LaNi2P2 in I4/mmm, no. 139 was studied in DFT (r2SCAN), where its net spin moment equals 0.00 Bohr magnetons per atom.
MgB4 (magnesium tetraboride) in Pnma, no. 62 was studied in DFT (r2SCAN), where its net spin moment equals 0.00 Bohr magnetons per atom.
Within DFT (r2SCAN), RbP3O8 in Pc, no. 7 is found to have a net spin moment of 0.00 Bohr magnetons per atom.
NaSbF6 (sodium hexafluoroantimonate) in Fm-3m, no. 225 was studied in r2SCAN+rVV10, where its net spin moment equals 0.00 Bohr magnetons per atom.
Within HSEsol, MgGa2Te2Se2 in C2, no. 5 is found to have a net spin moment of 0.00 Bohr magnetons per atom.
TiV2O6 in Cm was studied in hybrid DFT (HSE06), where its net spin moment equals 0.00 Bohr magnetons per atom.
ZrNbGa in P63/mmc, no. 194 was studied in DFT (r2SCAN), where its net spin moment equals 0.00 Bohr magnetons per atom.
PtAu15 in P-6m2, no. 187 was studied in DFT (r2SCAN), where its net spin moment equals 0.00 Bohr magnetons per atom.
ordered MgTe0.8Se0.2 in P3m1, no. 156 was studied in r2SCAN+rVV10, where its net spin moment equals 0.00 Bohr magnetons per atom.
Within r2SCAN+rVV10, La6Ir3Ag in P21/m, no. 11 is found to have a net spin moment of 0.00 Bohr magnetons per atom.
Within r2SCAN+U, spinel manganese ferrite in Fd-3m, no. 227 is found to have a net spin moment of 0.71 Bohr magnetons per atom. In experiments on it, the saturation moment per atom is 0.714 μB (spinel, 0 K).
Within DFT (r2SCAN), Hf4Al3 in P6/mmm is found to have a net spin moment of 0.00 Bohr magnetons per atom.